compound  system  functional  effective coordination number of hafnium  d_mean(Hf), bond length [Å]  effective coordination number of zirconium  d_mean(Zr), bond length [Å]  effective coordination number of oxygen  d_mean(O), bond length [Å]
Hf0.5Zr0.5O2 in the antipolar orthorhombic phase, space group Pbca (No. 61)  in-plane cell vectors of the polar phase's (101) plane scaled by -1% biaxial strain, own orientation of lowest energy, one special quasi-random Hf16Zr16O64 cell  r2SCAN+rVV10  6.9  2.131  6.8  2.143  3.5  2.135